Calculated properties

Formula, Space group, Method, Remark, Result
GaTi4N3, P6_3/mmc, r2SCAN, -, electron mean free path–resistivity product λρ_0 49.5 10⁻¹⁶ Ω m²; resistivity–mean free path product along the most favorable axis 47.0 10⁻¹⁶ Ω m²; product of bulk resistivity and mean free path along the least favourable axis 50.8 10⁻¹⁶ Ω m²; transport spin polarization (negative if minority spins dominate) 0.00 %
GaOF, P4_12_12, r2SCAN, -, bulk modulus B0 93 GPa
CaBi2O4, C2/m, the Bethe-Salpeter equation for an X-ray absorption spectrum (on r²SCAN's bands), at one of O's 2 sites, BSE absorption cross-section at the first O K-edge peak 1.93 Mb
MgInAlS4, I-4, evGW0 from r²SCAN, -, minimum vertical QP gap in eigenvalue-only self-consistent GW with fixed W (evGW0) 4.69 eV
Sc5ZrN4, C2/m, r2SCAN, -, "e-ph-limited resistivity at 300 K, minimised over current direction 19.58 uOhm cm"
lead(IV) sulfide, R-3m, r²SCAN+rVV10, -, magnetic moment 0.00 μB/atom
Gd4Al4O11, Pm, r²SCAN+rVV10, -, "piezoelectric charge coefficient d33 along the direction of its maximum 1.43 pC/N; highest longitudinal piezoelectric stress constant 0.37 C/m²; maximum e31,f 0.55 C/m²; hydrostatic piezoelectric charge coefficient 1.3 pC/N; highest piezoelectric charge constant in shear 3.5 pC/N"
Al4TiO8, C2/m, HSE06, -, volume per atom 10.1 Å^3/atom
Cu3Se2S, Cmcm, Boltzmann equation in r²SCAN, "without scattering by electrons; metallic, and in good metals electrons carry most of the heat; the lattice part leaves out scattering by electrons, so may be too high", "ratio of maximum to minimum directional lattice thermal conductivity at 300 K from the Boltzmann transport equation with the r2SCAN functional 2.87; smallest principal value of the lattice thermal conductivity tensor at 300 K calculated with the r²SCAN functional 1.07 W m-1 K-1; average κL at 300 K (BTE, r2SCAN) 2.28 W m-1 K-1"
Ga5As3S3, Cm, DD-RSH-CAM with spin-orbit coupling, -, calculated energy by which the lowest direct gap exceeds the band gap with the DD-RSH-CAM functional 0.00 eV
InGeTe3, P-31m, r²SCAN with independent particles and HSE06's gap, -, variation of the optical absorption onset with polarisation 0.10 eV; IPA optical dielectric constant 12.76; photovoltaic efficiency limit for an absorber thickness of 500 nm 11.0 %; linear absorption coefficient at a wavelength of 589 nm 26.27 per μm
Ca5CdO6, C2/m, r2SCAN, -, "calculated smallest direct band-gap energy Eg,dir 3.97 eV"